Simulation summary

When the reaction Al(NH3)2* + 3 F* → Al vacancy + AlF3(NH3)2(g) at a top Al atom (originally bonded to 4 F and 2 O) on amorphous AlOF (in a rebuilt form of the surface, 1.39 nm² cell) is calculated with rev-vdW-DF2//r2SCAN+rVV10 (remark: not checked against measurements; a state may be metastable; one site of one small amorphous model), the energy required for desorption of the etch product is 3.34 eV. We ran RPBE//r2SCAN+rVV10 on the reaction Al(NMe2)* + 2 F* → Al vacancy + AlF2(NMe2)(g) at a top Al atom (originally bonded to 3 F and 3 O) on fluorinated α-Al₂O₃(0001) with 10.2×10¹⁴ F/cm² (on a reconstructed surface, cell area 1.37 nm²) (remark: not checked against measurements; the starting site has a lower form; the surface has many rebuilt forms, and lower ones may exist) and found that its energy required for desorption of the etch product is 3.26 eV. When the reaction Hf(hfac)4* → Hf vacancy + Hf(hfac)4(g) at a top Hf atom (originally bonded to 6 F) on amorphous-state HfF₄ (surface area of 1.39 nm² per cell) is calculated with RPBE//r2SCAN+rVV10 (remark: not checked against measurements; a state may be metastable; crowded by its periodic images; one site of one small amorphous model), the energy required for desorption of the etch product is -2.51 eV. We ran rev-vdW-DF2//r2SCAN+rVV10 on the reaction Al(NH3)* + 3 F* → Al vacancy + AlF3(NH3)(g) at a top Al atom (originally bonded to 5 F) on α-AlF₃(011̄2) (CN = 5 site) (surface area of 1.92 nm² per cell) (remark: not checked against measurements) and found that its energy required for desorption of the etch product is 5.35 eV. When the reaction Zn(OCH3)2* → Zn vacancy + Zn(OCH3)2(g) at a top Zn atom (originally bonded to 4 Cl) on ZnCl₂(100) (δ polymorph) (surface area of 1.82 nm² per cell) is calculated with r2SCAN+rVV10 (remark: not checked against measurements), the energy required for desorption of the etch product is 3.51 eV. When the reaction Ni(hfac)* + Cl* → Ni vacancy + NiCl(hfac)(g) at a top Ni atom (originally bonded to 5 Cl) on NiCl2(10-14) (1.44 nm² cell) is calculated with HSE06-D3(BJ)//r2SCAN+rVV10 (remark: not checked against measurements), the energy required for desorption of the etch product is 2.53 eV. We ran RPBE//r2SCAN+rVV10 on the reaction InCl3(NMe3)2* + 3 H* (on O) → In vacancy holding 3 H + InCl3(NMe3)2(g) at a top In atom (originally bonded to 5 O) on bare (111) facet of bixbyite-structured In₂O₃ (surface area of 1.78 nm² per cell) (remark: not checked against measurements; a state may be metastable) and found that its energy required for desorption of the etch product is -0.88 eV. We ran RPBE//r2SCAN+rVV10 on the reaction Zn(OH)2* → Zn vacancy + Zn(OH)2(g) at a top Zn atom (originally bonded to 4 F and 1 O) on fluorinated ZnO(101̄0) in the wurtzite structure, 11.9×10¹⁴ F/cm² (surface area of 1.34 nm² per cell) (remark: not checked against measurements; the surface is metastable, as it has a lower form) and found that its energy required for desorption of the etch product is 1.72 eV. We ran ωB97M-V//r2SCAN+rVV10 on the reaction Zn(HCOO)2* → Zn vacancy + Zn(HCOO)2(g) at a top Zn atom (originally bonded to 5 F) on (110)-oriented ZnF₂ surface (surface area of 1.65 nm² per cell) (remark: not checked against measurements; a state may be metastable) and found that its energy required for desorption of the etch product is 4.12 eV. We ran HSE06-D3(BJ)//r2SCAN+rVV10 on the reaction Zr(py)* + 4 F* → Zr vacancy + ZrF4(py)(g) (py = pyridine) at a top Zr atom (originally bonded to already come out onto the surface, 6.4 Å from its site, and has 6 F) on F-terminated m-ZrO₂(1̄11) (18.0 F nm⁻²) (on a reconstructed surface, cell area 1.33 nm²) (remark: not checked against measurements; includes a rearrangement of the surface; the surface has many rebuilt forms, and lower ones may exist; the surface is metastable, as it has a lower form) and found that its energy required for desorption of the etch product is 3.20 eV. We ran RPBE//r2SCAN+rVV10 on the reaction Co(TMEDA)* + 2 Cl* → CoCl2(TMEDA)(g) (TMEDA = tetramethylethylenediamine) at the added Co atom (originally bonded to 4 Cl) on CoCl₂(101̄4) with a single extra CoCl₂ formula unit (surface area of 1.49 nm² per cell) (remark: not checked against measurements; its electronic state is in doubt) and found that its energy required for desorption of the etch product is 0.00 eV. When the reaction Zr(HCOO)* + 3 F* → Zr vacancy + ZrF3(HCOO)(g) at a top Zr atom (originally bonded to 6 F) on β-ZrF₄ (100) facet (surface area of 1.54 nm² per cell) is calculated with rev-vdW-DF2//r2SCAN+rVV10 (remark: not checked against measurements), the energy required for desorption of the etch product is 3.18 eV. When the reaction Hf(py)* + 4 F* → Hf vacancy + HfF4(py)(g) (py = pyridine) at a top Hf atom (originally bonded to 5 F and 1 O) on amorphous HfO2 with 6.7 F per nm² (1.19 nm² cell) is calculated with HSE06-D3(BJ)//r2SCAN+rVV10 (remark: not checked against measurements; a state may be metastable; one patch of a glass that a learned potential made; the surface is metastable, as it has a lower form), the energy required for desorption of the etch product is 4.14 eV. We ran HSE06-D3(BJ)//r2SCAN+rVV10 on the reaction MgCl2(TMEDA)* + 2 H* (on O) → Mg vacancy holding 2 H + MgCl2(TMEDA)(g) (TMEDA = tetramethylethylenediamine) at a top Mg atom (originally bonded to 5 O) on bare MgO(100) surface (surface area of 1.41 nm² per cell) (remark: not checked against measurements; a state may be metastable) and found that its energy required for desorption of the etch product is 2.53 eV. We ran ωB97M-V//r2SCAN+rVV10 on the reaction Y(CH3)3* → Y vacancy + Y(CH3)3(g) at a top Y atom (originally bonded to 8 F) on (010)-oriented YF₃ surface (surface area of 1.66 nm² per cell) (remark: not checked against measurements) and found that its energy required for desorption of the etch product is 5.17 eV. When the reaction Zr(OCH3)4* → Zr vacancy + Zr(OCH3)4(g) at a top Zr atom (originally bonded to already come out onto the surface, 6.4 Å from its site, and has 6 F) on F-terminated m-ZrO₂(1̄11) (18.0 F nm⁻²) (on a reconstructed surface, cell area 1.33 nm²) is calculated with ωB97M-V//r2SCAN+rVV10 (remark: not checked against measurements; includes a rearrangement of the surface; the surface has many rebuilt forms, and lower ones may exist; the surface is metastable, as it has a lower form), the energy required for desorption of the etch product is 3.99 eV. When the reaction Ba(acac)* + F* → Ba vacancy + BaF(acac)(g) at a top Ba atom (originally bonded to 7 F) on (111)-oriented BaF₂ surface (surface area of 1.48 nm² per cell) is calculated with RPBE//r2SCAN+rVV10 (remark: not checked against measurements), the energy required for desorption of the etch product is 3.12 eV. We ran rev-vdW-DF2//r2SCAN+rVV10 on the reaction La(hfac)3* → La vacancy + La(hfac)3(g) at a top La atom (originally bonded to 8 Cl) on (101̄0)-oriented LaCl₃ surface (surface area of 1.96 nm² per cell) (remark: not checked against measurements; a state may be metastable) and found that its energy required for desorption of the etch product is 3.22 eV. When the reaction HfCl2* + 2 F* → HfF2Cl2(g) at the added Hf atom (originally bonded to 6 F) on HfF₄(100) with a single extra HfF₄ formula unit (surface area of 1.52 nm² per cell) is calculated with rev-vdW-DF2//r2SCAN+rVV10 (remark: not checked against measurements), the energy required for desorption of the etch product is 1.15 eV. We ran ωB97M-V//r2SCAN+rVV10 on the reaction La(C2H5)* + 2 F* → La vacancy + LaF2(C2H5)(g) at a top La atom (originally bonded to 9 F) on LaF3(0001) (1.33 nm² cell) (remark: not checked against measurements) and found that its energy required for desorption of the etch product is 6.32 eV. We ran r2SCAN+rVV10 on the reaction Ni(Me2amd)2* + 2 H* (on O) → Ni vacancy holding 2 H + Ni(Me2amd)2(g) (Me2amd = N,N'-dimethylacetamidinate) at a top Ni atom (originally bonded to 5 O) on bare NiO(100) surface (surface area of 1.38 nm² per cell) (remark: not checked against measurements; crowded by its periodic images) and found that its energy required for desorption of the etch product is 3.49 eV. We ran rev-vdW-DF2//r2SCAN+rVV10 on the reaction Ca(acac)2* → Ca vacancy + Ca(acac)2(g) at a top Ca atom (originally bonded to 7 F) on CaF2(111) (1.52 nm² cell) (remark: not checked against measurements; crowded by its periodic images) and found that its energy required for desorption of the etch product is 3.86 eV. When the reaction SnH3* + F* → Sn vacancy + SnH3F(g) at a top Sn atom (originally bonded to 5 O and 1 F) on fluorinated (110) face of rutile-phase SnO₂ carrying 9.3 fluorine atoms per square nanometer (surface area of 1.29 nm² per cell) is calculated with HSE06-D3(BJ)//r2SCAN+rVV10 (remark: not checked against measurements; a state may be metastable; sensitive to the slab's thickness), the energy required for desorption of the etch product is 1.77 eV. We ran r2SCAN+rVV10 on the reaction In(C2H5)3* → In vacancy + In(C2H5)3(g) at a top In atom (originally bonded to 6 F) on (011̄2)-oriented InF₃ surface (surface area of 1.17 nm² per cell) (remark: not checked against measurements; a ligand is more a radical than an anion; a state may be metastable; electrons also move or pair; its electronic state is in doubt) and found that its energy required for desorption of the etch product is 0.78 eV.